DFT results

Crystal	Case	Method	Remark	Transition level below conduction band (0/-1) [eV]	Transition level below conduction band (-1/-2) [eV]	Transition level above valence band (0/-1) [eV]	Transition level above valence band (-1/-2) [eV]
interstitial O in amorphous InGaZnO4	at a site where it rests at charge 0 as a peroxide ion, with O bonded to Ga at 1.95 Å, Ga at 2.16 Å, and O bonded to Zn at 1.99 Å, Ga at 2.03 Å	HSE06	a learned potential made the glass; not checked against measurements, and a related check on crystals missed; a single hole may be bound too weakly; one site in one model; includes a lasting rearrangement of the glass	-0.20	1.26	2.85	1.39